We ran r2SCAN+rVV10 on wurtzite Zn0.67Mg0.33O(0001) sandwiched between short-circuited Mo-terminated MoN(0001) electrodes (8 cation planes thick, ordered alloy with zigzag chains of the rarer cation, NiAs-type MoN strained to fit the film, single domain, at the interface that the polarization points away from) (remark: not checked against measurements; an interface reacted) and found that its areal number density of film Mg to electrode Mo contacts is 11.0 per nm², its closest Mg(film)···Mo(electrode) contact is 3.00 Å and its average Mg(film)–Mo(electrode) contact distance is 3.07 Å.